Simulation summary

LAK ΔSCF on r2SCAN geometries run on amorphous InGaZnO4 generated with a cooling rate of 3 K/ps, O atom (neighbours Ga at 1.88 Å (which has 4 O), Ga at 1.88 Å (5 O), In at 2.07 Å (5 O); 3.93 Å from the defect) at an O vacancy (charge 0; the missing O was bonded to 2 In, 1 Ga and 1 Zn; nearest metals Zn at 1.5 Å, In at 1.9 Å, Ga at 2.1 Å, In at 3.0 Å and Ga at 3.6 Å) (remark: not checked against measurements; a learned potential made the glass; includes a lasting rearrangement of the glass) finished: core-electron binding energy shift ΔCEBE of O 1s from the O mean in the defect-free film = 0.26 eV